Simulation summary

We ran r2SCAN+rVV10 on the reaction Ru(dmbd)(CO)3 → C9H9O3Ru* + H* (by C-H scission; Ru(dmbd)(CO)3 = tricarbonyl(2,3-dimethylbutadiene)ruthenium) on bare Pt(111) (1.07 nm² cell) (remark: this method missed its lab check on barriers; its electronic state is in doubt) and found that its energy of the transition state with respect to the separated reactants is -2.60 eV.